Simulation summary

| crystal | space group | method | volume per atom [A^3/atom] |
|---|---|---|---|
| Cs2CuMnI6 | I4/mmm | GGA-PBEsol | 36.4 |
| ordered Hf0.5Ti0.5Ge2 | Amm2 | GGA-PBEsol | 16.6 |
| Ti4Fe5Al | P4/mmm | SevenNet-l3i5 (machine-learned potential) | 12.6 |
| YCoSn | Pnma | MACE-MPA-0 (machine-learned potential) | 20.4 |